AgK2As in Cmcm / r²SCAN+rVV10 / phonon free energy at 50 K: 19 meV per atom / phonon free energy at 100 K: 12 meV per atom / phonon free energy at 200 K: -16 meV per atom / phonon free energy at 298 K: -56 meV per atom / phonon free energy at 600 K: -223 meV per atom / phonon free energy at 1000 K: -504 meV per atom
BeCa2Ge2O7 in P-42_1m / r2SCAN meta-GGA / phonon free energy at 50 K: 76 meV per atom / phonon free energy at 100 K: 75 meV per atom / phonon free energy at 200 K: 66 meV per atom / phonon free energy at 298 K: 51 meV per atom / phonon free energy at 600 K: -30 meV per atom / phonon free energy at 1000 K: -192 meV per atom